sp²-hybridized amorphous BN, reaction B-N + HCl → B-Cl + H-N of one molecule with one B-N bond, lowest obtained in a survey of bonds of the same type by rev-vdW-DF2 on r2SCAN+rVV10 geometries (remark: the same calculation in r2SCAN+rVV10 missed its lab check on reaction energies; the glass is a bond-switching model) => ΔE_rxn (vs. free molecule + empty glass, negative = favourable) -2.36 eV
Si, point defect Pd_Si by DD-RSH-CAM => zero-phonon line (ZPL) for electron capture at q = +1 0.70 eV
gallium in place of an ruthenium atom in amorphous Ru70Ta30, site-averaged by PBEsol on r2SCAN geometries (remark: not checked against measurements; a learned potential made the glass) => E_sub (vs. bulk Ga and bulk Ru) -0.49 eV
the aqueous cleavage of the Ga-O bond of GaCl2(H2O)-OGa(OH)2(H2O) (a cluster model of Ga2O3) by H2O2 (keeping its O-O bond), 3 further explicit waters, etchant at 1 mol/L, a path on which the metal first binds the new group by r2SCAN-D4/SMD//B3LYP-D4 (remark: this method missed its lab check; the change with temperature is unreliable; the metal has fewer neighbors than in many solids, so may react far more easily than its film; the metal may hold too few waters; ωB97M-V's barriers on metals are below measured ones; forms with a further bridge, which can be much lower, were left out) => log₁₀(k_TST/s⁻¹) per bond (80 °C, [etchant] = 1 M) 7.8
adlayer of dmap on Al-terminated Ni2Al3(10-11), 1.21 nm² cell, dmap: 1-dimethylamino-2-propoxide by RPBE//rev-vdW-DF2 (remark: not checked against measurements; lies above a mixture of thinner and denser layers in rev-vdW-DF2) => average formation energy per adsorbate at a coverage of 3.3 nm⁻², relative to gas-phase CH4, H2O, NH3 and H2 5.37 eV
bare anatase TiO2(101), Cl atom (bonded to Cl, and to Ti of the surface) of intact adsorbed Cl2, coverage 0.86 per nm² by r2SCAN on r2SCAN+rVV10 geometries (remark: less sure, as electrons probably drifted into a level that the hole pulls down) => atoms-in-molecules (AIM) charge on Cl with the core vacancy present and its charge counted 0.37 e, adsorbate Bader electron gain in the core-hole state (overstates charge transfer) 0.40
CuAl2 [I4/mcm], tin atoms randomly occupying aluminum lattice sites, 24.8 defects per 100 lattice sites, i.e. 37% of the Al sublattice by DFT-PBEsol => minimum Sn–Sn nearest-neighbor distance 2.86 Å, d_min(Sn–Cu) 2.57 Å, d_min(Sn–Al) 2.74 Å, minimum Cu–Cu nearest-neighbor distance 2.46 Å, d_min(Cu–Al) 2.49 Å, minimum Al–Al nearest-neighbor distance 2.67 Å
interstitial H near the interface of SiO2 on Si0.5Ge0.5(001) strained to Si, 0.4 Å into the amorphous SiO2 from interface 2, bonded to 1 Si at charge +1, bonded to 1 Si at charge -1 by DFT-HSE06 (remark: one site in one model; includes a wider rearrangement of the stack; its rebonding leaves an atom further out short of a bond; its depth differs with its charge; this method missed its lab check) => defect transition level (+1/0) above EV of Si0.5Ge0.5 0.29 eV, (+1/0) charge transition level below the CBM of Si0.5Ge0.5 0.45 eV, thermodynamic transition level ε(+1/0) relative to the valence band maximum of amorphous SiO2 4.94 eV, separation between the amorphous SiO2 conduction-band edge and the +1/0 trap level, EC − Et 2.53 eV
amorphous 1:1:2 indium-gallium-zinc oxide, O atom (bonded to 1 In and 3 Zn; 3.12 Å from the defect) at an O vacancy holding two H (charge +2; as one H on metal and a hydroxyl; the missing O was bonded to 2 In and 2 Zn; nearest metals Zn at 1.9 Å, In at 2.2 Å, In at 2.5 Å, Zn at 2.6 Å and Ga at 3.3 Å) by HSE06 on r2SCAN geometries (remark: such values missed their lab check; a learned potential made the glass) => ¹⁷O quadrupolar coupling constant C_Q -1.10 MHz
the reaction Sc(MeCp)3(g) + 1/3 Si3H8(g) → ScSi(s) + 3 cyclo[C(CH2)CHCHCHCH](g) + 17/6 H2(g) by ωB97M(2) with measured sublimation enthalpies and rev-vdW-DF2's formation energy of the solid (remark: the same calculation in ωB97M-V missed its lab check) => ΔrH(298 K) 5.32 eV
Ca/Ge co-substituted wurtzite GaN with cation-site fractions of 12.5% Ca and 12.5% Ge, stress-free, Ga36Ca6Ge6N48 SQS supercell, one configuration by DFT (LDA) (remark: not checked against measurements) => a 3.220 Å, unit-cell parameter c 5.202 Å
θ-Al2O3, point defect Hf_Al, charge 0, spin 1/2, on the Al site with 6 O at a mean 1.93 Å, about Cs symmetry, nucleus: O with 3 Al at 1.80 to 1.99 Å and 1 Hf at 2.25 Å, 2.25 Å from the atom with the most spin, mean of 2 alike by DFT-HSE06 => smallest-magnitude principal value of the ¹⁷O hyperfine tensor -11.6 MHz, intermediate-magnitude principal value of the ¹⁷O hyperfine tensor -12.0 MHz, largest-magnitude principal value of the ¹⁷O hyperfine tensor -15.4 MHz, core contribution to the ¹⁷O Fermi contact term 0.43 MHz